Calculated properties

[ωB97M-V//r²SCAN+rVV10] α-cristobalite SiO2(101) with 4.9 Q3 silanols (single Si-OH) per nm², reaction O-AlMe2* + H → O-AlMe* + CH4 (ligand's removal by a hydrogen atom; following O-H* + AlMe3 → O-AlMe2* + CH4; the grafted Al is bonded to one O and one OH of the surface), surface supercell of 1.63 nm² (remark: not checked against measurements): activation energy from the adsorbed state = 0.89 eV, ΔE‡ measured from the infinitely separated reactants = 0.95 eV, ΔE‡_rev (adsorbed products) = 1.90 eV, overall kinetic barrier for reaction and desorption (largest cumulative climb between any state and a later one) = 0.95 eV
[HSE06-D3(BJ)//r²SCAN+rVV10 with a CCSD(T) cluster correction] Si(100)-2×1 slab with one NH2 on every dimer atom on one side of the row and one H on every dimer atom on the other, reaction N-H* + GaMe3 → N-GaMe2* + CH4 (first ligand exchange), simulation cell of area 1.18 nm² (remark: r2SCAN+rVV10 missed its lab check on barriers): activation energy from the adsorbed state = 1.49 eV, energy of the activated complex with the isolated reactants taken as zero = 0.43 eV, ΔE‡_rev (adsorbed products → TS) = 2.16 eV, overall kinetic barrier (largest E_later − E_earlier over all pairs of states, counting desorption) = 1.49 eV